Simulation summary

amorphous SiO₂ with 4.1 OH per 100 Å² of surface, reaction O-H* + MoO2Cl2 → O-MoO2Cl* + HCl at a full inhibitor layer of trimethoxy(propyl)silane (bound by Si(nPr)(OMe)3 + H* → SiC5H13O2* + CH4O; 2.8 per nm²), 1.45 nm² cell / rev-vdW-DF2//r2SCAN+rVV10 (remark: not checked against measurements; one patch of a glass that a learned potential made; the slab has a lower form) / ΔE‡ relative to the separated reactants 1.21 eV / activation energy from the adsorbed state 1.54 eV / reaction energy to the adsorbed products, relative to the separated reactants 1.19 eV / E(separated products) − E(separated reactants) 0.79 eV